crystal & symmetry & case & functional & result \\
\hline
Si$_8$Ge$_7$C & F$\bar{4}$3m & biaxially strained by -1% in the (001) plane & LDA & electronic density of states near the Fermi level (within about 0.4 eV) 0.083 states/eV per atom; strain-induced change in total energy 2.054 meV atom⁻¹; half-trace of the in-plane stress tensor (compression negative) -1.738 GPa \\
TaNbO4 & P21/c & +1.2% biaxial strain in the (100) plane & r²SCAN & electronic density of states near the Fermi level (within about 0.4 eV) 0.391 states/eV per atom; strain-induced change in total energy 4.214 meV atom⁻¹; half-trace of the in-plane stress tensor (compression negative) 5.015 GPa \\
Sn$_2$GePb$_5$ & P3m1 & [0001] axis strained uniaxially by +1.5% & r²SCAN & electronic density of states near the Fermi level (within about 0.4 eV) 0.256 states/eV per atom \\
vanadium niobium nitride (VNbN$_2$) & P321 & - & r²SCAN & electronic density of states near the Fermi level (within about 0.4 eV) 0.226 states/eV per atom \\